Computed values

When a Mo-on-Si substitution ($\mathrm{Mo_{Si}}$) in 4H-CSi in P6$_3$mc, No. 186 (4H structure, k site of the Si sublattice, charge state 0, 2S = 2, n$_{def}$ = 1e20 cm⁻³, isotropic average) is calculated with r2SCAN + T-matrix and Boltzmann transport (remark: this method missed its lab check; leaves out scattering by the defect's spin or reorientation), the phonon thermal conductivity at 200 K is 264 W/m·K, the phonon thermal conductivity at 400 K is 129 W/m·K and the phonon thermal conductivity at 600 K is 89.3 W/m·K.

We ran r2SCAN + T-matrix and Boltzmann transport on Li at an interstitial site ($\mathrm{Li_{i}}$) in AsGa (1E20 defects/cc, defect charge +1, free-carrier scattering off) (remark: this method missed its lab check on dopants that give free carriers; the defect's scattering is probably a little low) and found that its phonon thermal conductivity at 200 K is 54.4 W/m·K, its phonon thermal conductivity at 400 K is 26.5 W/m·K and its phonon thermal conductivity at 600 K is 17.2 W/m·K.